Calculated properties

Hf3RhCo2Al3, (10-10) thin film, ca. 12 Å thick, in the ordered crystal's own setting by HSE06 → N(E) within ~0.2 eV of E_F 0.554 states/eV per atom
Zr3TaC2N2 (R-3m, rhombohedral) by r2SCAN+SOC → N(E) within ~0.4 eV of E_F 0.291 states/eV per atom